{"compound": "Al2Ga2AsSb3", "space_group": "#25", "method": "HSE12", "remark": "doubtful: it includes the strain energy of another functional's geometry", "ΔE_mix vs. Pmm2 Ga4AsSb3 and Pmm2 Al4AsSb3 [meV atom⁻¹]": 3.052}